delafossite CuInO2 [R-3m], (10-10) surface, 5.8 Å film
functional: PBE+D3(BJ)
remark: doubtful: it includes the strain energy of another functional's geometry
E_surf: 1.45 J m-2

orthorhombic Ti₃SrBa₂O₉ [Amm2, #38], neutral O monovacancy (site 1 of 6), 30-atom cell
functional: PBE+U
net spin magnetisation per cell: 2 μB
maximum atom-resolved spin moment: 0.328 μB

trigonal SnTiS₂Te₂ [P3m1, #156], neutral Te monovacancy (next to 3 Sn), 24-atom cell, from the pure elements
functional: PET-OMat-S (machine-learned potential)
remark: doubtful: it includes the strain energy of another functional's geometry
defect formation enthalpy ΔHf: -0.03 eV

TaVO5 [P21/m], (010) surface, 9.3 Å film
functional: HSEsol
calculated energy gap: 2.67 eV

pyrite-type GeO₂, (001)-oriented surface, 9.5 Å film
functional: LDA
EA: 5.93 eV

rhombohedral GaSbTe₃ [R3m, #160], two-dimensional crystal, 2 layers
functional: PBE+D3(BJ)
remark: doubtful
electronic DOS in a window of about ±0.2 eV centered on the Fermi energy: 0.302 states/eV per atom

Rh [Fm-3m]
functional: PBE
electronic DOS in a window of about ±0.4 eV centered on the Fermi energy: 1.457 states/eV per atom

monoclinic Al₂Sc₃YN₆ [C2, #5]
functional: PET-OMat-S (machine-learned potential)
highest Γ-point phonon frequency of the simulation cell: 661.1 cm-1

orthorhombic TiTaSi₄ [F222, #22], (110)-oriented surface, 4.1 Å film
functional: PBEsol
work function: 4.18 eV

tetragonal Al₃In₃Zr₂ [P4̄m2, #115]
functional: PBE
length of lattice vector a: 4.303 Å
lattice parameter c: 8.636 Å

monoclinic ZrHfO₄ [P2₁, #4], (100)-oriented surface, 15.1 Å film
functional: HSE06@PBE
EA: 2.97 eV

alpha-Si₃N₄, C incorporated on the N sublattice (site 4 of 4), 1 in 16
functional: PBE
remark: doubtful: it includes the strain energy of another functional's geometry
substitution energy: 3.55 eV

kawazulite (Bi₂Te₂Se), two-dimensional crystal, 3 layers
functional: HSEsol
EA: 4.74 eV

CaCd2P2 [P-3m1], (11-20) surface, 4.3 Å film
functional: PBEsol
IP: 4.71 eV

monoclinic ReMoS₄ [C2/m, #12], two-dimensional crystal, 2 layers
functional: PBE+D3(BJ)
cleaving energy: 0.60 J m-2

MgTaN2 [P4/mmm], (110) surface, 10.9 Å film
functional: PBEsol
remark: doubtful
work function: 2.79 eV